Calculated properties

Q: What does r²SCAN give for HgMnAl4Se8 in P-4?
A: The ρ is 4.61 g/cm^3, the ΔE vs. competing phases is 1 meV/atom and the cohesive energy Ec is 3.65 eV per atom.

Q: What does r²SCAN give for Sr4HfO6 in R-3c?
A: The ρ is 6.02 g/cm^3, the ΔE vs. competing phases is 66 meV/atom and the cohesive energy Ec is 6.00 eV per atom.

Task: estimate the r²SCAN+U result for LiNi3O4 (lithium nickel oxide) in Pm-3m.
Answer: ρ 5.95 g/cm^3, ΔE vs. competing phases 64 meV/atom and electronic density of states at the Fermi level N(EF) 0.22 per eV per atom

Q: What does r²SCAN give for Li18PdTa17O36 (lithium palladium tantalum oxide) in P3m1?
A: The ρ is 9.37 g/cm^3, the ΔE vs. competing phases is 68 meV/atom and the cohesive energy Ec is 6.27 eV per atom.

Task: estimate the r²SCAN+rVV10 result for AgZn2GaSe4 (silver zinc gallium selenide) in I-42m.
Answer: ρ 5.52 g/cm^3, ΔE vs. competing phases 9 meV/atom and cohesive energy Ec 3.20 eV per atom

Q: What does r²SCAN+rVV10 give for BaAs2S4 in P2_1/c?
A: The ρ is 4.02 g/cm^3, the ΔE vs. competing phases is 7 meV/atom and the cohesive energy Ec is 3.85 eV per atom.

Q: What does r²SCAN give for MgIrO4 in P21/c?
A: The ρ is 7.18 g/cm^3, the ΔE vs. competing phases is 53 meV/atom, the cohesive energy Ec is 4.82 eV per atom and the electronic density of states at the Fermi level N(EF) is 0.10 per eV per atom.

Task: estimate the r²SCAN+rVV10 result for Ag4ZrSe4 (silver zirconium selenide) in I-42m.
Answer: ρ 6.06 g/cm^3, ΔE vs. competing phases 80 meV/atom and cohesive energy Ec 3.80 eV per atom

Task: estimate the r²SCAN result for InAl3As4 (indium aluminum arsenide) in P-43m.
Answer: ρ 4.26 g/cm^3, ΔE vs. competing phases 11 meV/atom and cohesive energy Ec 3.64 eV per atom

Task: estimate the r²SCAN result for zinc-blende GaN in F-43m.
Answer: ρ 6.11 g/cm^3, ΔE vs. competing phases 7 meV/atom and cohesive energy Ec 4.46 eV per atom
Measurements on it find a density of 6.02 g/cm³ (zinc blende, 300 K, X-ray density). Measurements on GaN (P63mc) find a cohesive energy of 203 kcal/mol (heat of atomisation at 298 K).

Task: estimate the r²SCAN+U result for CaVO2 (calcium vanadium oxide) in R-3m.
Answer: ρ 4.40 g/cm^3 and ΔE vs. competing phases 26 meV/atom

Q: What does r²SCAN+rVV10 give for Ga4GeAs2S in I-42m?
A: The ρ is 4.99 g/cm^3, the ΔE vs. competing phases is 9 meV/atom and the cohesive energy Ec is 3.57 eV per atom.

Task: estimate the r²SCAN+rVV10 result for PtIn15Se16S8 in Cm.
Answer: ρ 4.41 g/cm^3, ΔE vs. competing phases 135 meV/atom and cohesive energy Ec 3.40 eV per atom

Q: What does r²SCAN give for BiSbO4 in Pnna?
A: The ρ is 8.12 g/cm^3 and the cohesive energy Ec is 4.21 eV per atom.

Task: estimate the r²SCAN+rVV10 result for Li2Sn2Se3 in C2/m.
Answer: ρ 4.86 g/cm^3, ΔE vs. competing phases 54 meV/atom and cohesive energy Ec 3.44 eV per atom

Task: estimate the r²SCAN result for TaTe5 (tantalum telluride) in Cmcm.
Answer: ρ 6.74 g/cm^3, ΔE vs. competing phases 53 meV/atom, cohesive energy Ec 3.39 eV per atom and electronic density of states at the Fermi level N(EF) 0.35 per eV per atom